First-principles data

## MoPd2 [#139], keeping the TaPd2 lattice
HSEsol results
mean density of states in a window of roughly ±0.2 eV centred on EF: 0.557 states/eV per atom
mean Fermi velocity ⟨vF⟩: 2.835 10⁵ m/s

## CaLa2Cu [#123]
mBEEF results
remark: doubtful
mean Fermi velocity ⟨vF⟩: 3.110 10⁵ m/s

## Cd2ScZn [#216]
DFT-PBEsol results
remark: doubtful: two programs disagree under PBEsol
intrinsic resistivity at 300 K: 14.1 micro-ohm cm

## InAl3N2As2 [#156], at a pressure of 10 GPa
DFT-PBEsol results
average volume per atom: 16.0 Å³ per atom

## GeSnS3Te [#156]
r²SCAN+rVV10 results
heat of formation: -0.25 eV atom⁻¹

## antiperovskite Sc3InN, uniaxial strain ε = -3% along [111]
PET-MAD-S 1.6 (machine-learned potential) results
lowest optical phonon frequency at Γ (imaginary shown as negative): 149.5 cm-1

## La2FeAlO6 [#87], (001) biaxial strain, ε = +3%
SevenNet-0 (machine-learned potential) results
remark: not the ground state
strain energy Es: 15.73 meV/atom
average in-plane normal stress (+ tensile, − compressive): 6.861 GPa

## Li3MoO3F3 [R3], at 3 GPa
DFT (r2SCAN) results
remark: without LO-TO splitting
ω_max(Γ): 948 cm-1

## Zr4AgGa [#97]
hybrid DFT (HSE06) results
heat of formation: -0.21 eV atom⁻¹

## YAlO3 perovskite, at a pressure of 3 GPa
hybrid DFT (HSE06) results
calculated bandgap energy: 7.40 eV

## Zn4SSeTe2 [#25]
PET-MAD-S 1.6 (machine-learned potential) results
remark: without LO-TO splitting
ω_max(Γ): 205 cm-1

## NaFeS3 [#148], (0001) biaxial strain, ε = +2%
hybrid DFT (HSE06) results
strain energy Es: 6.867 meV/atom
average in-plane normal stress (+ tensile, − compressive): 2.821 GPa

## Nb2VMo [#225]
DFT (r2SCAN) results
electron-phonon mass enhancement parameter λ: 0.795
electron mean free path at 300 K: 4.074 nm

## Sc3AuGa2AlGe2 [#38]
DFT-PBEsol results
bulk modulus K: 98 GPa

## NbWS4 [#10]
rVV10 results
average volume per atom: 19.1 Å³ per atom

## Cd3PBrI2 [Pm], -0.75% uniaxial strain along [010]
DFT-PBEsol results
remark: doubtful
one-third of the trace of the high-frequency dielectric tensor: 5.534
polarization-averaged long-wavelength refractive index: 2.353

## TaNb3C2P2 [#156]
DFT (r2SCAN) results
mean density of states in a window of roughly ±0.2 eV centred on EF: 0.320 states/eV per atom

## In2Al4P3As3 [#156]
DFT (r2SCAN) results
average volume per atom: 23.4 Å³ per atom

## NaInCl4 [#82]
DFT (r2SCAN) results
remark: without LO-TO splitting
ω_max(Γ): 322 cm-1

## NaLuO2 [#194], uniaxial strain ε = +1% along [1-100]
DFT-PBEsol results
static dielectric constant κ: 15.3

## SrPt2B2C [#139]
DFT (r2SCAN) results
lattice parameter along the a axis: 3.911 Å
lattice constant c: 10.55 Å
mass per unit volume: 10.52 g/cm³
mean nearest-neighbour (NN) spacing: 1.955 Å

## FrRuF6 [R-3]
hybrid DFT (HSE06) results
remark: doubtful: two programs disagree under PBEsol
heat of formation: -2.27 eV atom⁻¹

## LiMgPtAs [F-43m]
DFT-PBEsol results
bulk modulus K: 99 GPa

## TiAl3 [#221], at a pressure of 12 GPa
MACE-MPA-0 (machine-learned potential) results
lowest optical phonon frequency at Γ (imaginary shown as negative): 277.3 cm-1

## Ta3Mn [#65]
HSE03 results
calculated bandgap energy: 0.00 eV

## SrPdAs [P63/mmc]
DFT-PBEsol results
intrinsic resistivity at 300 K: 40.1 micro-ohm cm

## FrRbAg2Se2 [#12]
DFT (r2SCAN) results
max. Γ phonon freq. (computed cell): 167.4 cm-1

## Rh4GaAlSn2 [#47], keeping the Co4GaAlSn2 lattice
hybrid DFT (HSE06) results
lowest optical phonon frequency at Γ (imaginary shown as negative): -68.99 cm-1

## YMgPt2Sb2 [#115]
hybrid DFT (HSE06) results
remark: doubtful: it includes the strain energy of another functional's geometry
ΔE_mix vs. F-43m MgPtSb and F-43m YPtSb: 43.03 meV/atom

## Rb2TlInTe2 [#6]
PET-OMat-S (machine-learned potential) results
θD from the mean sound velocity: 82.89 K

## Hf4S3Se3Te2 [P3m1]
DFT (r2SCAN) results
mean density of states in a window of roughly ±0.4 eV centred on EF: 0.198 states/eV per atom

## Ga2AlP2As [P3m1]
DFT-PBEsol results
harmonic average of the effective mass of holes over crystal directions: 0.227 m₀
polycrystalline shear modulus in the Voigt-Reuss-Hill approximation: 47.34 GPa
Young's modulus (Voigt–Reuss–Hill average): 118.6 GPa
elastic stiffness coefficient c11: 151.3 GPa
elastic stiffness coefficient c12: 48.23 GPa